Simulation summary

Formula; System; Method; Remark; R(H-Br) in the transition-state geometry, new bond [Å]; TS bond length of the O–H bond that is cleaved [Å]; TS bond length of the Ti–Br bond that is cleaved [Å]; Lower bound on the imaginary frequency of the transition state [cm-1]
amorphous SiO₂ surface with an OH density of 4.1 nm⁻²; "reaction O-H* + O-TiBr3* → (O)2TiBr2* + HBr (later ligand exchange; following O-H* + TiBr4 → O-TiBr3* + HBr; the grafted Ti is bonded to one O and one OH of the surface), 1.45 nm² slab cell"; r2SCAN+rVV10; one patch of a glass that a learned potential made; 1.85; 1.07; 3.19; 60